Calculated properties

According to DFT-r2SCAN, a Zn atom (bonded to 4 O; 3.58 Å from the defect) at an O vacancy holding one H (charge -1; as H on metal; the missing O was bonded to 2 Ga and 1 Zn; nearest metals Ga at 1.3 Å, Ga at 2.0 Å, Zn at 2.1 Å, Ga at 3.1 Å and Ga at 3.3 Å) in amorphous gallium-zinc oxide (2:1 Ga:Zn) (remark: not checked against measurements; a learned potential made the glass; metals trap two of the electrons, and in HSE06 such forms are almost never as stable as charge +1; without the cell's charged background, about 0.2 eV higher per unit of positive charge; with the core hole its sign may differ) has an initial-state Zn 1s binding-energy shift (relative to its element's mean in the defect-free film) of -0.32 eV and an initial-state Zn 1s binding-energy shift (relative to the same atom without the defect) of 0.17 eV.
According to HSE06 ΔSCF on r2SCAN geometries, an O–O defect pair (Oᵢ–Oᵢ) in diamond-cubic Ge (at the measured lattice, charge 0, atom: Ge with 2 O at 1.79 Å and 2 Ge at 2.40 Å, 1.8 Å from the defect) (remark: such values missed their lab check; one k-point can split like atoms by about 0.3 eV; it made Ge-O's shifts about four times too small; r2SCAN's shift here is over 25% off that measured for like bonds) has a core-level Ge 2p binding-energy shift (relative to the perfect crystal) of 0.45 eV.